Computed values

CaTlInPbBr6 (R3) / DFT-HSE06 / harmonic mean of the directional hole effective masses 4.927 m0 / mixing enthalpy with respect to R3 CaIn2PbBr6 and R3 CaTl2PbBr6 -0.132 meV atom⁻¹
CdPSe2S (C2/m), ultrathin sheet, 1 layer / r²SCAN+D3(BJ) / harmonic mean of the directional hole effective masses 0.552 m0
SnAs4S7 (Cm) / DFT-PBEsol / harmonic mean of the directional hole effective masses 0.558 m0
Sn2GeBr6 (P-31m) / DFT (LDA) / harmonic mean of the directional hole effective masses 0.579 m0
Sr2Na4SeS3 (Cm) / DFT-r2SCAN (remark: doubtful) / harmonic mean of the directional hole effective masses 1.089 m0
MgCu2GeSe4 (I-42m) / DFT-r2SCAN / harmonic mean of the directional hole effective masses 0.256 m0
ZrS2Br2 (P-1), ultrathin sheet, 2 layers / r²SCAN+D3(BJ)-ATM / harmonic mean of the directional hole effective masses 3.126 m0
Sc5CuSe2S6 (R3m) / DFT-HSE06 / harmonic mean of the directional hole effective masses 0.799 m0 / mixing enthalpy with respect to F-43m Sc5CuS8 and F-43m Sc5CuSe8 4.417 meV atom⁻¹
Zn3P2O8 (P-1) / DFT-PBEsol / harmonic mean of the directional hole effective masses 1.721 m0 / median of the energy distribution of optical transitions 10.76 eV
calcium nitride fluoride (Ca2NF) (Fd-3m) / DFT (LDA) (remark: doubtful) / harmonic mean of the directional hole effective masses 2.941 m0
Ir4Sb4TeS3 (R3) / DFT-HSE06 / harmonic mean of the directional hole effective masses 0.392 m0 / mixing enthalpy with respect to P213 IrSbTe and P213 IrSbS 55.67 meV atom⁻¹
distrontium diphosphate (Sr2P2O7) (C2/m) / N12 (remark: doubtful) / harmonic mean of the directional hole effective masses 3.002 m0